Computed values

r2SCAN meta-GGA gives platinous sulfide (PtS) [P4₂/m] (T = 600 K) a median free path (heat carriers) of 71 nm, a median speed (heat carriers) of 2.1 km/s and a median lifetime (heat carriers) of 36 ps.
r2SCAN meta-GGA gives Li2WO4 [R-3] (at 600 K) a median free path (heat carriers) of 21 nm, a median speed (heat carriers) of 1.9 km/s and a median lifetime (heat carriers) of 10 ps.
r2SCAN+U gives SnMnNi₂O₆ [R3] (T = 600 K) a median free path (heat carriers) of 44 nm, a median speed (heat carriers) of 3.7 km/s and a median lifetime (heat carriers) of 9.5 ps.
r2SCAN meta-GGA predicts that BaCuPO₄F [P2₁2₁2₁] (T = 600 K) has a median free path (heat carriers) of 10 nm, a median speed (heat carriers) of 2.5 km/s and a median lifetime (heat carriers) of 3.8 ps.